DFT results

Crystal & Space group & Case & Method & Remark & Result \\
\hline
glassy MgSiO$_{3}$ & - & reaction Si-O + H2 → Si-H + H-O of one molecule with one Si-O bond, for a representative 1.63 Å bond between the Si under attack (bound to 4 O) and the leaving-group O (bound to 1 Si and 2 Mg, at 117° and 125° to the bond) & r2SCAN+rVV10 & a learned potential made the glass; other bonds change too; the highest of 3 saddles; rough, as the saddle's unstable mode wasn't resolved; a higher saddle may lie on the way & transition-state ΔZPE with respect to the free molecule and the bare glass 0.18 eV \\
the reaction H2* → 2 H* on Al-terminated Al3Ta(110) precovered with 15.8 Ta per nm² & - & 1.4 nm² cell & optB88-vdW//rev-vdW-DF2 & the same calculation in rev-vdW-DF2 missed its lab check on clean surfaces' barriers & reverse barrier height, E$_{b}$,rev, from products at infinite separation on the surface 1.87 eV; apparent activation barrier, referenced to the gas-phase reactant -0.34 eV \\
intermediate in the aqueous cleavage of the Si-Si bond of SiF2-Si on an edge of a ten-atom cage cut from silicon and capped with H, as on a (100) face (a cluster model of silicon) by water (helped by H3PO4) & - & 3 further explicit waters, etchant at 1 mol/L, associative path; at this point: adduct & B3LYP-D4/C-PCM & - & Si-Si bond distance (bond to the leaving group) 2.355 Å; d(Si–O) of the new bond 1.707 Å; bond angle between the newly attached and departing groups 123 degrees \\
amorphous In-Ga-Zn oxide (In:Ga:Zn = 3:2:1) & - & O atom (bonded to 2 In and 2 Ga; 3.93 Å from the defect) at an O vacancy holding one H (charge -1; as H on metal; the missing O was bonded to 3 In; nearest metals In at 1.9 Å, In at 2.0 Å, In at 2.4 Å, In at 3.0 Å and Ga at 3.5 Å) & r²SCAN & such values missed their lab check; a learned potential made the glass; metals trap two of the electrons, and in HSE06 such forms are almost never as stable as charge +1 & ¹⁷O quadrupolar coupling constant C_Q 2.38 MHz; asymmetry η$_{Q}$ of the quadrupole coupling tensor 0.75 \\
NbN & #187 & Ni diffusion by exchange with a vacancy, substituting for N, as a complex with a vacant N site & RPBE on r2SCAN geometries & not checked against measurements; activation energies built on it missed their lab check & activation energy for migration within the (001) plane 2.40 eV; E$_{m}$ (3D), upper bound 5.13 eV; highest transition-state energy among the impurity hops, referenced to the ground-state impurity–vacancy complex 0.36 eV \\
(0001)-oriented AlN with three-quarters of a monolayer of fluorine atoms, referenced to the topmost aluminum layer & - & F atom (bonded to W, and to Al of the surface; one of 2 alike) of intact adsorbed WF6, adsorbed at a surface density of 1.00 × 10¹⁴ per cm² & PBEsol ΔSCF on r2SCAN+rVV10 geometries & its lab check passed, but had no case like this; the slab has an unscreened polarization field; the slab's own field lowers the top's lines by roughly 0.55 eV against the substrate's; a bond of the surface opens & F 1s binding energy (referenced to the vacuum level of the adsorbate-free surface, calibrated to one measured line) 693.21 eV \\
Ce-doped wurtzite ZnO with Ce on 2.08% of cation sites and charge-compensating vacancies on 2.08% of cation sites & - & zero stress, single Zn$_{46}$CeO$_{48}$ SQS, monodomain state & r2SCAN+rVV10 & not checked against measurements & C11 187 GPa; C12 117 GPa; C13 104 GPa; C33 210 GPa; C44 32 GPa \\
AP-stacked bilayer CaI$_{2}$ along the sliding path from AbC AcB to AbC BaC & - & atomic planes listed from the bottom, A/B/C for anions and a/b/c for cations & rev-vdW-DF2 & not checked against measurements; sensitive to the choice of valence shells & E$_{DW}$ (shear wall, FK model) 0.379 eV/nm; tensile domain wall energy (Frenkel-Kontorova model) 0.599 eV/nm; tensile soliton width (Frenkel-Kontorova model) 4.60 nm \\
TiN & Fm-3m & ordered alloy with S on 1 of 8 N sites, neutral Ti8N7S cell of symmetry Fm-3m, in tension along [100], other stresses relaxed & PBEsol & not checked against measurements; earlier instabilities weren't tested; the pure host has one before its peak & ideal tensile strength (first maximum of the true stress) 30.9 GPa; nominal tensile strain at the stress maximum 15 %; relative change in theoretical tensile strength σ$_{th}$ vs. the pure host -7.1 % \\
bare ZrN(100) & - & ordered monolayer of the amine C6H7N (R-NH2 → RNH2*, R = phenyl), 3.18 molecules per nm², 1 per cell & BEEF-vdW on rev-vdW-DF2 geometries & not checked against measurements & per-molecule reaction energy ΔE$_{r}$ (from the uncoated surface and gaseous reactant, ΔE$_{r}$ < 0 favorable) -0.83 eV; bare-surface work function Φ$_{0}$ 2.71 eV \\
Ge(111), with one H on each top Ge atom & - & etch step (*Ge)SiH(OH)2 + HCl(g) → *GeH + SiHCl(OH)2(g) (HCl breaking the last Si-Ge back bond), 1.25 nm² cell & rev-vdW-DF2//r2SCAN+rVV10 & not checked against measurements & E$_{ads}$ of the reactant (negative if bound) -0.33 eV; ΔE$_{rxn}$ with reactants and products at infinite separation -0.61 eV; E(adsorbed products) − E(separated reactants) -0.84 eV; desorption energy of the gas-phase product 0.23 eV \\
amorphous In-Ga oxide (In:Ga = 1:2) & - & Ga atom (with a share of the trapped electrons; neighbours O at 1.90, 1.94 and 2.16 Å; nearest metal Ga at 2.62 Å; 3.17 Å from the defect) at interstitial H (charge -1; as a hydroxyl; nearest metals Ga at 2.5 Å, In at 2.6 Å, Ga at 2.8 Å, In at 2.9 Å and Ga at 2.9 Å) & r²SCAN & not checked against measurements; a learned potential made the glass; metals trap two of the electrons, and in HSE06 such forms are almost never as stable as charge +1; includes a lasting rearrangement of the glass; without the cell's charged background, about 0.2 eV higher per unit of positive charge; with the core hole its sign may differ & Ga 1s XPS binding energy shift (initial-state approximation) referenced to the mean of all Ga sites in the defect-free film 0.15 eV; Ga 1s BE shift (initial state only, same atom, defective minus pristine) -0.23 eV \\
In-Zn-O in the amorphous phase (In:Zn at. ratio 2:1) & - & Zn atom (bonded to 4 O; 3.76 Å from the defect) at interstitial H (charge -1; as H on metal; nearest metals In at 1.8 Å, In at 1.9 Å, Zn at 2.9 Å, In at 3.0 Å and In at 3.2 Å) & r²SCAN & not checked against measurements; a learned potential made the glass; usually not the lowest form at this charge; without the cell's charged background, about 0.2 eV higher per unit of positive charge; with the core hole its sign may differ & Zn 1s XPS binding energy shift (initial-state approximation) referenced to the mean of all Zn sites in the defect-free film -0.16 eV; Zn 1s BE shift (initial state only, same atom, defective minus pristine) 0.03 eV \\
4H-SiC & #186 & O-B pair (O$_\text{i}$–B$_\text{Si}$), 4H polytype, charge -1, Cs symmetry, local vibrational mode: the 3rd highest of 5 & HSE06 at r2SCAN's lattice & may lie within the host's longitudinal optical band & harmonic frequency ω 1006 1/cm \\
m-HfO$_{2}$ & - & Si-C pair (Si$_\text{Hf}$–C$_\text{O}$), charge -1, spin 1/2, on the O site with 4 Hf at a mean 2.20 Å, about C1 symmetry, nucleus: Si with 3 O at 1.66 to 1.74 Å and 1 C at 1.85 Å, part of the defect, 1.85 Å from the atom with the most spin & HSE06 & this charge is never the stable one; the isotropic part lacks core polarization & ²⁹Si principal hyperfine coupling constant (smallest in magnitude) 44.4 MHz; ²⁹Si hyperfine parameter A$_{2}$ (principal values ordered by magnitude) 47.6 MHz; largest-magnitude principal value of the ²⁹Si hyperfine tensor 49.9 MHz \\
wurtzite GaN & #186 & Be-B pair (Be$_\text{Ga}$–B$_\text{Ga}$), most stable geometry for each charge state & HSE06 & the pair may not be bound; not checked against measurements & ε(0/-1) − E$_{VBM}$ at ΔV/V = -1.5% (hydrostatic) 0.856 eV; ε(0/-1) − E$_{VBM}$ at ΔV/V = +1.5% (hydrostatic) 1.001 eV; Fermi level above E$_{V}$ at which the stable charge state changes between 0 and -1, with -2% biaxial strain in the (001) plane 0.819 eV; Fermi level above E$_{V}$ at which the stable charge state changes between 0 and -1, with +2% biaxial strain in the (001) plane 0.863 eV; Fermi level above E$_{V}$ at which the stable charge state changes between 0 and -1, for the lowest-energy defect orientation at -1% strain under uniaxial stress along [100] 0.877 eV; Fermi level above E$_{V}$ at which the stable charge state changes between 0 and -1, for the lowest-energy defect orientation at +1% strain under uniaxial stress along [100] 0.903 eV \\